Computed values

r2SCAN predicts that HfTaNb2C4 (Cmmm) (at 3 GPa) has a first-shell Nb bond distance (max.) of 2.251 angstrom and a relative change in volume ΔV/V0 of -0.964 %.
PBE predicts that ScGe2NbO6 (Amm2) (under biaxial strain of -3% in the (001) plane) has a first-shell Nb bond distance (max.) of 1.974 angstrom and a (001) out-of-plane strain of 3.728 %.
PBEsol gives niobium pentoxide (Pmm2) a first-shell Nb bond distance (max.) of 2.287 angstrom.
PBEsol gives TaNbP2 (Pmm2) (+2% uniaxial deformation along [010]) a first-shell Nb bond distance (max.) of 2.532 angstrom and an average strain perpendicular to the loading direction of -0.629 %.
PBE gives TiNb3Ru4 (Cmmm) (-1% uniaxial deformation along [100]) a first-shell Nb bond distance (max.) of 3.322 angstrom and an average strain perpendicular to the loading direction of 0.389 %.
PBEsol gives Pb2ScNbO6 (Amm2) a first-shell Nb bond distance (max.) of 1.952 angstrom.
PBEsol gives VNbO4 (Pc) (-1.6% biaxial strain in the (001) plane) a first-shell Nb bond distance (max.) of 2.053 angstrom and a (001) out-of-plane strain of 1.522 %.
LDA gives TaNbN2 (P2/m) (under an applied pressure of 6 GPa) a first-shell Nb bond distance (max.) of 2.210 angstrom and a relative change in volume ΔV/V0 of -1.610 %.
LDA gives Ta3NbO10 (Pm) (under biaxial strain of -0.8% in the (001) plane) a first-shell Nb bond distance (max.) of 2.207 angstrom and a (001) out-of-plane strain of 0.632 %.
PBE gives scandium niobate (Cmmm) a first-shell Nb bond distance (max.) of 2.029 angstrom.
PBEsol gives LiNbO2S (Cc) (under biaxial strain of +0.75% in the (001) plane) a first-shell Nb bond distance (max.) of 2.179 angstrom and a (001) out-of-plane strain of -0.713 %.
r2SCAN gives Nb3W2Mo2 (Fmm2) (under biaxial strain of +1.5% in the (001) plane) a first-shell Nb bond distance (max.) of 3.316 angstrom and a (001) out-of-plane strain of -1.761 %.
PBE gives Nb2AsP (Cm) (-1% uniaxial deformation along [100]) a first-shell Nb bond distance (max.) of 2.646 angstrom and an average strain perpendicular to the loading direction of 0.285 %.
r2SCAN predicts that RbNb2O5 (Cmmm) (under biaxial strain of -2.25% in the (001) plane) has a first-shell Nb bond distance (max.) of 2.127 angstrom and a (001) out-of-plane strain of 0.471 %.
PBEsol predicts that Ta2Nb2AsP3 (Cm) (under biaxial strain of -2.4% in the (010) plane) has a first-shell Nb bond distance (max.) of 2.549 angstrom and a (010) out-of-plane strain of 2.127 %.
PBEsol predicts that NbRuCo2 (Pmm2) (+0.5% uniaxial deformation along [100]) has a first-shell Nb bond distance (max.) of 2.671 angstrom and an average strain perpendicular to the loading direction of -0.178 %.
PBEsol gives Nb3TiO8 (P2/m) (-0.75% uniaxial deformation along [001]) a first-shell Nb bond distance (max.) of 2.060 angstrom and an average strain perpendicular to the loading direction of 0.303 %.
PBE+D3(BJ) gives InNbP2I2 (P2/m) (at 4.5 GPa) a first-shell Nb bond distance (max.) of 2.426 angstrom and a relative change in volume ΔV/V0 of -9.433 %.
PBE gives niobium dioxide (C2/m) (under biaxial strain of +0.75% in the (001) plane) a first-shell Nb bond distance (max.) of 2.578 angstrom and a (001) out-of-plane strain of -0.579 %.
PBE gives NbWMo2 (Cmm2) a first-shell Nb bond distance (max.) of 3.251 angstrom.
PBE predicts that Nb2CSi (Pmmn) (under an applied pressure of 3 GPa) has a first-shell Nb bond distance (max.) of 2.378 angstrom and a relative change in volume ΔV/V0 of -1.559 %.
r2SCAN predicts that HfZrNb2N4 (Pmm2) (+2% biaxial strain in the (001) plane) has a first-shell Nb bond distance (max.) of 2.275 angstrom and a (001) out-of-plane strain of -1.129 %.
PBE gives Hf2ZrNbO8 (Pmm2) (-0.75% uniaxial deformation along [100]) a first-shell Nb bond distance (max.) of 2.049 angstrom and an average strain perpendicular to the loading direction of 0.261 %.
PBE gives Ta3Nb5N8 (Imm2) (+2.4% uniaxial strain along [001]) a first-shell Nb bond distance (max.) of 2.262 angstrom and an average strain perpendicular to the loading direction of -0.561 %.
PBEsol gives HfNb2MoN4 (P2/m) (+2% biaxial strain in the (001) plane) a first-shell Nb bond distance (max.) of 2.242 angstrom and a (001) out-of-plane strain of -0.921 %.
PBEsol gives Nb2PtPdSi2 (Pmn2_1) (under biaxial strain of +2% in the (001) plane) a first-shell Nb bond distance (max.) of 3.491 angstrom and a (001) out-of-plane strain of -1.610 %.
r2SCAN predicts that HfTa2NbO8 (Imm2) has a first-shell Nb bond distance (max.) of 2.172 angstrom.
PBEsol gives Nb7V (P2/m) (+0.8% uniaxial deformation along [010]) a first-shell Nb bond distance (max.) of 3.304 angstrom and an average strain perpendicular to the loading direction of -0.356 %.